Calculated properties

Task: estimate the B2GP-PLYP-D3(BJ)//ωB97X-D3(BJ) result for the gas-phase dissociative electron attachment e⁻ + Ru(allyl) → Ru⁻ + allyl (remark: not checked against measurements; an atom's spin-orbit lowering may be too small).
Answer: thermochemical threshold Eth(0 K) 2.01 eV

Q: What does r2SCAN+rVV10 give for the etch step (*Si)GeHCl2 + HF(g) + H2O(g) → *SiH + GeHCl2F(g) + H2O(g) (HF breaking the last Ge-Si back bond, with H2O as the proton's relay) on hydrogen-terminated silicon (111) with one Si-H bond per top-layer atom (supercell cross-section 1.15 nm²)?
A: The Ge-F distance at the transition state (a bond that the reaction forms) is 1.82 Å, the O-H distance at the transition state (a bond that the reaction forms) is 1.01 Å, the Si-H distance at the transition state (a bond that the reaction forms) is 2.04 Å, the fluorine–hydrogen separation in the transition state for the bond that breaks is 1.59 angstrom, the oxygen–hydrogen separation in the transition state for the bond that breaks is 1.11 angstrom and the germanium–silicon separation in the transition state for the bond that breaks is 2.83 angstrom.

Task: estimate the optB88-vdW//rev-vdW-DF2 result for the reaction Al(CH3CH(CH2)CH3)2(iPr-amd)* → Al(CH3CH(CH2)CH3)(iPr-amd)* + CH3CH(CH2)CH3* on Al-terminated θ-CuAl2(001) (iPr-amd: N,N'-diisopropylacetamidinate) (remark: the same calculation in rev-vdW-DF2 missed its lab check).
Answer: ETS − EIS, with the adsorbed reactant as initial state 0.94 eV and transition-state energy relative to the gas-phase reactant -0.39 eV

Q: What does LAK on r2SCAN geometries give for a Zn atom (bonded to 4 O at 1.96 to 2.05 Å) in amorphous multicomponent oxide with In, Ga and Zn cations in a mole ratio of 1:1:4 (non-defective cell, melt-quench realization 3) (remark: such values missed their lab check; a learned potential made the glass)?
A: The ⁶⁷Zn quadrupole coupling constant (C_Q) is 20.2 MHz.

Task: estimate the LAK on r2SCAN geometries result for an O atom (bonded to 1 In, 1 Ga and 1 Zn; 3.43 Å from the defect) at an O vacancy (charge +2; the missing O was bonded to 1 In, 1 Ga and 1 Zn; nearest metals In at 2.6 Å, Zn at 2.7 Å, Zn at 2.8 Å, Ga at 2.9 Å and In at 3.1 Å) in amorphous InGaZnO4 (cooled at 270 K/ps) (remark: such values missed their lab check; a learned potential made the glass; includes a lasting rearrangement of the glass).
Answer: nuclear quadrupole coupling constant C_Q of ¹⁷O 4.54 MHz

Q: What does rev-vdW-DF2//r2SCAN+rVV10 give for the reaction Mn(hfac)* + Cl* → Mn vacancy + MnCl(hfac)(g) at a top Mn atom (originally bonded to 5 Cl) on MnCl2 (10-14) surface (1.58 nm^2 surface supercell) (remark: not checked against measurements)?
A: The energy to desorb the etch product is 1.82 eV.

Q: What does r2SCAN give for a Zn atom (bonded to 4 O; 2.75 Å from the defect) at an O vacancy holding two H (charge +2; as one H on metal and a hydroxyl; the missing O was bonded to 1 Ga and 3 Zn; nearest metals Ga at 1.8 Å, Zn at 2.1 Å, Zn at 2.3 Å, Zn at 2.8 Å and Zn at 3.3 Å) in amorphous multicomponent oxide with In, Ga and Zn cations in a mole ratio of 1:3:6 (remark: such values missed their lab check; a learned potential made the glass; the structure isn't a minimum in HSE06)?
A: The ⁶⁷Zn quadrupole coupling constant (C_Q) is 19.1 MHz and the asymmetry ηQ of the quadrupole coupling tensor is 0.50.

Q: What does CCSD(T)//PBE0-D3(BJ) give for the gas-phase reaction BiH2(OtBu) → BiH2(OH) + Me2C=CH2 (remark: not checked against measurements)?
A: The Δ‡H at 298 K (one step) is 237.8 kJ/mol.

Q: What does PW6B95-D3(BJ)//ωB97X-D3(BJ) give for an intermediate of the gas-phase addition MoO2Cl2 + HCHO → Mo(HCOO)(OH)Cl2 (singlet, whose only reacting bonds are the old H-C and the new C-O) (remark: not checked against measurements)?
A: The enthalpy at 298 K with respect to the infinitely separated reactants is 3.6 kJ/mol.

Q: What does HSE06-D3(BJ)//r2SCAN+rVV10 give for the reaction [C5H9O2]* + Hf(NMe2)4 → NMe2* + [C5H9O2]Hf(NMe2)3 (Hf(NMe2)4 = tetrakis(dimethylamido)hafnium) at a full inhibitor layer of pivalic acid (bound by tBuCOOH + OH* → C5H9O2* + H2O; 2.8 per nm²) on amorphous SiO2 with 4.1 OH/nm² (simulation cell cross-section 1.45 nm²) (remark: not checked against measurements; one patch of a glass that a learned potential made; the slab has a lower form)?
A: The adsorbed-product state energy with respect to the isolated reactants is -1.29 eV and the net reaction energy with reactants and products at infinite separation is -0.17 eV.

Q: What does transition-state theory on optB88-vdW//r2SCAN+rVV10 (no better than guessing on published processes) give for the initial uptake of tricarbonyl(2,3-dimethylbutadiene)ruthenium after the inhibitor (dimethylamino)trimethylsilane (100 Pa; a layer with a one-molecule gap in each cell wherever it stays) on bare Ru(0001) as against amorphous SiO2 with 4.1 × 10¹⁴ OH/cm² (precursor pressure of 10 Pa) (remark: r2SCAN+rVV10 missed its lab check on sticking probabilities; first steps on ideal surfaces, not a film's selectivity; one patch of a glass that a learned potential made; the slab has a lower form; this approach missed its lab check on selectivity; uptake on Ru(0001) may be too high; uptake on SiO2 is rough)?
A: The base-10 logarithm of the uptake rate on Ru(0001) relative to SiO2 at 150 °C is 23.7.

Task: estimate the LAK + Landauer transport result for the asymmetric 40.5° grain boundary (5 -14 3)/(-5 -13 6) (Σ23) in bcc Nb (remark: the same calculation in r2SCAN missed its lab check; may depend on the cell's size; a form of nearly equal energy has another resistance).
Answer: Sharvin-corrected specific resistance 0.818 fΩ m², mean electron reflection probability for incidence from the (5 -14 3) grain 60.7 %, mean electron reflection probability for incidence from the (-5 -13 6) grain 60.3 % and Landauer G/A 0.7395 ×10¹⁵ S/m²